{"formula": "CrTaSe2Te2", "sg": "P-6m2, hexagonal", "xc": "DFT-LDA", "remark": "not the ground state", "N(E) within ~0.2 eV of E_F [states/eV per atom]": 0.807, "spin polarisation in the vicinity of the Fermi level [%]": 34.66, "max. atomic spin moment m_s [μ_B]": 2.228}